Computed values

We ran r2SCAN ΔSCF on r2SCAN+rVV10 geometries on a surface N atom (bonded to 2 H, O and Hf; donating an H bond to F; 0.2 Å above the adsorbate-free surface's top heavy atom) beside reacted ClF3 (split into ClF (with no bond to the surface) and 2 × F (on Hf)) on aminated m-HfO2(001) surface with bridging NH2 and bridging OH coverages of 3.8 and 3.8 nm⁻², respectively (0.95 nm⁻² coverage) (remark: its lab check passed, but had no case like this; the surface is metastable, as it has a lower form; other products may be lower; less sure, as electrons probably drifted into a level that the hole pulls down) and found that its N 1s core-level binding energy (CLBE, from the surface's pre-adsorption vacuum level, aligned to one measured peak) is 405.75 eV.